Simulation summary

DFT (r2SCAN) run on Al1 Ba1 Ga1 Pd1 (space group R3m, No. 160) finished: mean Bader basin volume V_Bader of Ba = 31.0 Å3, mean Bader basin volume V_Bader of Pd = 30.4 Å3, mean Bader basin volume V_Bader of Ga = 23.0 Å3, mean Bader basin volume V_Bader of Al = 15.4 Å3